- trigonal lanthanum magnesium zinc germanide LaMgZn$_2$Ge$_2$ [P$\bar{3}$m1]: DFT (r2SCAN) ω$_p$ 5.23 eV, RMS Fermi velocity 8.60 ×10⁵ m/s, ρλ 16.1 ×10⁻¹⁶ Ω m², ħω_p,min 3.28 eV, maximum plasma frequency 5.97 eV, product of resistivity and electron mean free path along the most favourable axis 12.6 ×10⁻¹⁶ Ω m²
- tetragonal intermetallic Hf$_2$AuAl [P4/mmm]: DFT (r2SCAN) interband part of Im ε(ω) at a photon energy of 0.5 eV 48, interband part of Im ε(ω) at a photon energy of 0.75 eV 46, interband part of Im ε(ω) at a photon energy of 1 eV 39, interband part of Im ε(ω) at a photon energy of 1.25 eV 36, interband part of Im ε(ω) at a photon energy of 1.5 eV 23, interband part of Im ε(ω) at a photon energy of 2 eV 17
- TlFeVSe3 [P21/m]: DFT (r2SCAN) electron effective mass m$_n$* (density of states) 7.9 m_0, effective density of states in the conduction band at 300 K 5.5e+20 per cm³, CB1–CB2 separation within the CBM spin channel 0.00 eV, hole eff. mass 3.2 m_0, effective hole mass for density of states calculations 7.4 m_0, valence band effective density of states N$_v$ at 300 K 5.1e+20 per cm³
- tetragonal intermetallic Ru$_2$TaIn [P4/mmm]: DFT (r2SCAN) interband part of Im ε(ω) at a photon energy of 3 eV 23, interband part of Im ε(ω) at a photon energy of 5 eV 17